Simulation summary

- Nb4SnC2P [P-6m2], (11-20) surface, 8.1 Å film: SevenNet-l3i5 (machine-learned potential) surface energy 1.79 J/m2
- MgZr2N3 [Pnma], (001) surface, 14.3 Å film: GGA-PBEsol surface energy 2.55 J/m2